Within HSE06, LaNi4B in P6/mmm is found to have a density of states within about 0.4 eV of the Fermi level of 0.331 states/eV per atom.
Within TM, Y substituting for Zr (site 2 of 2) in D024 ZrPt3 in P63/mmc (1 in 8) is found to have a density of states within about 0.4 eV of the Fermi level of 0.344 states/eV per atom.
A neutral Fe interstitial in Ti3Fe in Cmcm (24-atom cell) was studied in r2SCAN+rVV10, where its density of states within about 0.4 eV of the Fermi level equals 1.022 states/eV per atom.
zinc-blende GaBi was studied in mTASK, where its density of states within about 0.4 eV of the Fermi level equals 0.051 states/eV per atom.
Within r2SCAN, a neutral Ge-on-Nb antisite in NbGe2 in P6422 (27-atom cell) is found to have a density of states within about 0.4 eV of the Fermi level of 0.346 states/eV per atom.
Mg2CdAg3Cu2 in C222 was studied in PBEsol, where its density of states within about 0.4 eV of the Fermi level equals 0.292 states/eV per atom and its energy of mixing from MgAg2Cu and MgCd2Cu in the I4/mmm structure equals -12.13 meV/atom.
Within MS-PBEl, TiPt3Ag2 in P2/m is found to have a density of states within about 0.4 eV of the Fermi level of 0.430 states/eV per atom.
Ca substituting for Cu in L10 AuCu in P4/mmm (1 in 16) was studied in HSE12s, where its density of states within about 0.4 eV of the Fermi level equals 0.245 states/eV per atom.
Hf3Zr3VBi2 in P31m was studied in EV93 (remark: doubtful: the average over energy may be far from the value at the Fermi level itself, and can even change the other way), where its density of states within about 0.4 eV of the Fermi level equals 0.800 states/eV per atom.
Zn substituting for Co (ZnCo) (site 3 of 7) in FeCo7Ni2 in P3m1 (14.3% Zn) was studied in LDA, where its density of states within about 0.4 eV of the Fermi level equals 1.060 states/eV per atom, its spin polarisation near the Fermi level equals -36.32 % and its largest spin moment on one atom equals 2.145 μB.
Within r2SCAN, TiPd3 in I4/mmm is found to have a density of states within about 0.4 eV of the Fermi level of 0.573 states/eV per atom.
Within HSE06, Ru substituting for Fe (next to 1 B, 4 Fe, 1 Nb and 4 Ta) in TaNbFe2B2 in Amm2 (1 in 10) is found to have a density of states within about 0.4 eV of the Fermi level of 0.249 states/eV per atom, a spin polarisation near the Fermi level of -6.99 %, a net spin moment of the cell of 22.17 μB and a largest spin moment on one atom of 3.108 μB.
Within HSE06, Ni5Cu3In4 in P3m1 is found to have a density of states within about 0.4 eV of the Fermi level of 0.362 states/eV per atom.
CaAu2Ge2 in I4/mmm was studied in r2SCAN, where its density of states within about 0.4 eV of the Fermi level equals 0.298 states/eV per atom.
Within r2SCAN, Cu substituting for Ru (CuRu) (site 3 of 3) in Ru3Rh3Co in R3m (16.7% Cu) is found to have a density of states within about 0.4 eV of the Fermi level of 1.087 states/eV per atom, a spin polarisation near the Fermi level of -9.22 %, a net spin moment of the cell of 5.384 μB and a largest spin moment on one atom of 2.173 μB.
Within rVV10, MgHfZrIn in Pmmm is found to have a density of states within about 0.4 eV of the Fermi level of 0.841 states/eV per atom.
Within OFR2, Nb18AlB35 in R3m is found to have a density of states within about 0.4 eV of the Fermi level of 0.349 states/eV per atom.
Within HSE06, Pb substituting for In in MgLaZn2In in I-4m2 (1 in 5) is found to have a density of states within about 0.4 eV of the Fermi level of 0.409 states/eV per atom.
Within r2SCAN, Ge substituting for Ga (GeGa) (4-fold site) in Ba2Au4AgGa3 in P-4m2 (1 in 12) is found to have a density of states within about 0.4 eV of the Fermi level of 0.461 states/eV per atom.
Sn substituting for Ga (SnGa) (9-fold site) in Hf3Co2Ga4 in P-6 (25% Sn) was studied in r2SCAN+rVV10, where its density of states within about 0.4 eV of the Fermi level equals 0.359 states/eV per atom.
A neutral interstitial N atom (N(i)) in Hf2AgZn2 in P4/mbm (30-atom cell) was studied in MS-B86bl, where its density of states within about 0.4 eV of the Fermi level equals 0.535 states/eV per atom.
Within HSE06, a neutral Mn vacancy defect (Va(Mn)) in TaVMn in Imma (36-atom cell) (remark: doubtful: the cells may be in different spin or electronic states, so their differences needn't come from the stated change) is found to have a density of states within about 0.4 eV of the Fermi level of 0.516 states/eV per atom.
Within LDA, Sr2HfIrO6 in C2/m is found to have a density of states within about 0.4 eV of the Fermi level of 0.441 states/eV per atom and a largest spin moment on one atom of 0.002 μB.
A neutral Ge vacancy defect (VGe) (site 2 of 3) in ScGe2 in C2/c (48-atom cell) was studied in HISS, where its density of states within about 0.4 eV of the Fermi level equals 0.332 states/eV per atom.
Within MS-B86bl, Cd substituting for Mg in Mg3Co4Si4 in I-43m (1 in 12) is found to have a density of states within about 0.4 eV of the Fermi level of 0.417 states/eV per atom.
Hf substituting for Ti (HfTi) (site 1 of 3) in Ti5Ga2N3 in R-3m (20% Hf) was studied in HSE06, where its density of states within about 0.4 eV of the Fermi level equals 0.348 states/eV per atom.
Neutral antisite Al on the Ru sublattice (AlRu) (site 2 of 2) in Ru3CoNi2Al6 in I4/mmm (24-atom cell) was studied in HSE06, where its density of states within about 0.4 eV of the Fermi level equals 0.215 states/eV per atom.
Within AM05, Zr substituting for Hf in Hf2V2C3 in C2/m (1 in 10) is found to have a density of states within about 0.4 eV of the Fermi level of 0.423 states/eV per atom.
Within LDA, Au substituting for Rh (AuRh) (site 2 of 2) in HfNbRh6 in P-6m2 (1 in 18) is found to have a density of states within about 0.4 eV of the Fermi level of 0.829 states/eV per atom.
Within LDA, neutral antisite Sc on the Ag sublattice (ScAg) in ScAgZn2 in Fm-3m (32-atom cell) is found to have a density of states within about 0.4 eV of the Fermi level of 0.454 states/eV per atom.
Within LDA, LaGa in Cmcm is found to have a density of states within about 0.4 eV of the Fermi level of 0.629 states/eV per atom.
A neutral S-on-Se antisite (site 2 of 5) in a sheet of NbMo2SSe5 (27-atom cell) was studied in rMS-RPBEl, where its density of states within about 0.4 eV of the Fermi level equals 0.353 states/eV per atom.